First-principles data

Formula & Space group & Functional & Elastic constant (C11) [GPa] & Elastic constant (C12) [GPa] & Elastic constant (C13) [GPa] & Elastic constant (C33) [GPa] & Elastic constant (C44) [GPa] \\
\hline
Nb3RuS6 & P6322 & r2SCAN & 228 & 67.0 & 59.2 & 194 & 91.9 \\